First-principles data

When BaFe2Ge2 [I4/mmm] is calculated with r2SCAN, the maximum atomic magnetic moment μ_max is 2.77 Bohr magnetons, the magnetization is 0.00 T, the unsigned degree of spin polarisation at E_F is 0.00 % and the E(lowest non-FM order) − E(FM) is -97 meV per magnetic atom.

When SrIn2GeO6 [Fdd2] is calculated with r2SCAN, the formation enthalpy is -2.16 eV/atom.